DFT results

HSE06 on r2SCAN+rVV10 geometries run on free-standing (100) slab of nonpolar orthorhombic (Pbcn) ZrO2 with 6 cation layers, indexed on a 5.0 × 5.6 × 5.2 Å cell, with 1 H2O taken up on each face per 29 Å² cell (remark: not checked against measurements; the Pbcn crystal isn't quite a minimum) finished: ΔE vs. bulk m-phase (P21/c) and free H2O at 0 K = 380.2 meV per cation
r2SCAN+rVV10 run on freestanding (110)-oriented monoclinic Hf0.5Zr0.5O2 (P21/c) thin film with a thickness of 8 cation layers, Hf and Zr in alternate planes, with 5 H2O taken up on each face per 38 Å² cell (remark: not checked against measurements) finished: ΔE vs. bulk m-phase (P21/c) and free H2O at 0 K = -269.8 meV per cation, bulk energy difference ΔE, parent phase minus monoclinic (P21/c) phase = 0.4 meV per cation